Computed values

## periclase (magnesium oxide), N_O center, total magnetic moment 1 μB for q = +4 and 0 μB for q = +3
r²SCAN results
remark: it has rearranged away from the named sites; the spin is unsure; an unsure charge correction; one charge would lose its carrier to a band; such barriers missed their lab check, and real ones can be far lower
ΔE_b for hole capture, q = +3 (classical, from potential energy curves along the configuration coordinate): 0.75 eV

## Ni(PF3)4 adsorbed on Al-terminated Ni2Al3(10-11)
rev-vdW-DF2 results
r(Ni–P) within the adsorbate: 2.10 angstrom
longest fluorine-phosphorus bond length in the adsorbate: 1.59 angstrom

## rs-AlN with 8.33 cation% Mg and 8.33 cation% Ge, fully relaxed, single Al₄₀Mg₄Ge₄N₄₈ SQS
r²SCAN results
remark: not checked against measurements
a: 4.071 angstrom

## single Sr atom on freestanding monolayer 1H-MoTe₂ with an O_Te substitutional defect in the upper face, where the adatom comes to rest after approaching the upper face
r2SCAN+rVV10 results
remark: this method missed its lab check
atom height above the monolayer mid-plane: 3.25 angstrom

## polar Pca2₁ Hf₀.₅Zr₀.₅O₂ with cation-site fractions of 6.25% Mg and 12.5% Ta, zero stress, one Hf₁₃Zr₁₃Ta₄Mg₂O₆₄ SQS supercell, coherent switching, oxygen moving across the cation planes, Pbcm pathway
r2SCAN+rVV10 results
remark: not checked against measurements
activation barrier for ferroelectric switching: 153.0 meV per formula unit
energy difference between the reversed and initial states at fixed dopant positions: 4.2 meV per formula unit
spontaneous polarisation along c, taken as half the switched charge: 69.5 μC/cm2

## interstitial C near the interface of Al2O3 on 4H-SiC(0001), 1.7 Å into the amorphous Al2O3 from interface 2, the C face, (000-1), of 4H-SiC against Al2O3, bonded to 1 Al + 2 O at charge 0, bonded to 2 Al + 1 O at charge -4
HISS results
remark: one site in one model; includes a wider rearrangement of the stack; involves a charge that breaks a bond of the interface's own; the defect moves or rebonds away from this site; not converged with the cell's size; the same calculation in HSE06 missed its lab check
effective electron correlation energy, U_eff, of the defect in charge state -3: -1.47 eV

## β-Si₃N₄(0001) with OH and NH coverages of 6.0 and 6.0 nm⁻², one impact of a neutral 50 eV Ar atom, θ_i = 0°, impact parameters 1.51 Å to H (1.1 Å above the top) and 0.44 Å to H (0.5 Å above the top), T = 0 K, depth zero at the host's topmost atom and positive inward
r2SCAN molecular dynamics results
remark: one trajectory, not a mean
E_kin,proj(t = 34.1 fs): 7.81 eV
E_kin,proj(t = 68 fs): 2.01 eV
E_kin,proj(t = 101.6 fs): 4.26 eV
E_kin,proj(t = 138.4 fs): 5.99 eV
E_kin,proj(t = 161.6 fs): 6.05 eV

## shorted Hf₀.₅Zr₀.₅O₂-based FeCAP (Pca21 phase, (001) orientation) with CoSi₂(001) electrodes terminated by silicon, 8 cation planes thick, ordered alloy, fluorite-type CoSi2 strained to fit the film, abrupt single-domain model, polarization counted from cubic fluorite, with 1/2 O removed for each outermost cation at its top interface, polarized away from the top interface
TASK on r2SCAN+rVV10 geometries results
remark: the same calculation in HSE06 missed its lab check; the electrode is strained by up to 5.1%
n-type SBH (polarization away from the interface): 2.14 eV
n-type Schottky barrier with polarisation pointing towards the interface: 1.97 eV
E_F − E_V at the interface that the polarisation points away from: 3.19 eV
hole barrier height for polarization directed toward the interface: 3.36 eV

## wurtzite AlN (space group P63mc), Si on Al's site next to a vacancy of N, charge +1, spin 1/2, about Cs symmetry, nucleus: Al with 3 N at 1.87 to 1.89 Å, 3.2 Å from the atom with the most spin
DD-PBE0 on HSE06 geometries results
aluminum-27 nuclear quadrupole coupling eQV_zz/h: 14.3 MHz
integrated spin magnetization in the atom's Voronoi volume: 0.094 electrons

## Si(100)-(2×1) with coadsorbed NH₂ and H (one pair per dimer, all NH₂ along one edge of the dimer row), band of the Hf-N stretch of NH bonded to Hf and Si (one mode per cell) at the reacting site after the step N-H* + HfCl4 → N-HfCl3* + HCl, 1.2 nm² surface cell
r2SCAN+rVV10 results
remark: not checked against measurements; the product may have lower forms
infrared band strength per cell for out-of-plane polarisation: 0.0 km/mol

## the gas-phase ligand exchange Zr(N(CH3)2)4 + BH3 → ZrH(N(CH3)2)3 + BH2N(CH3)2
PW6B95-D3(BJ)//ωB97X-D3(BJ) results
remark: not checked against measurements; a lower saddle may exist
enthalpy of the singlet transition state for step 2 of 2 relative to the separated reactants at 298 K: -93.9 kJ mol⁻¹

## (2×1)-reconstructed Ge(100) surface with each dimer atom capped by a single Br, etch step (*Ge)2GeBr2 → the surface without it + GeBr2(g) (GeBr2 leaving; once the site has reacted with 1 Br2), cell area 1.28 nm²
r2SCAN+rVV10 results
remark: not checked against measurements; includes the strain of a crowded layer; one ligand starts as a bridge to another atom; other bonds change too
reaction energy with the products still on the surface, before desorption: 0.11 eV